Simulation summary

Ga16MnBi7S32 (space group I4)
functional: r2SCAN
remark: the magnetic order is undecided
max. atomic moment: 4.28 Bohr magnetons
μ_0M_s: 0.03 T
energy of the lowest non-ferromagnetic order relative to the ferromagnetic state: 0.0 meV per magnetic atom